First-principles data

The point defect $\mathrm{Li_{Ag}}$ in orthorhombic CoAgCu$_2$ in No. 25 (with 12.5% lithium) was studied in DFT-PBEsol, where its unit cell dimension a equals 2.534 angstrom, its cell parameter along the b axis equals 4.231 angstrom, its c-axis lattice parameter equals 4.632 angstrom, its average distance from the dopant site to its 12 nearest neighbors equals 2.578 angstrom and its per-atom volume change ΔV/V$_0$ equals -1.316 %.
YSc5N6 in C2/m was studied in DFT-PBE, where its G$_{Hill}$ equals 144.2 GPa, its modulus of elasticity (Hill average) equals 344.6 GPa, its VRH Poisson's ratio equals 0.195, its longitudinal sound velocity v$_l$ (polycrystalline) equals 9.142 km s⁻¹, its polycrystalline transverse sound velocity equals 5.628 km s⁻¹ and its Debye temperature (elastic) equals 805.6 K.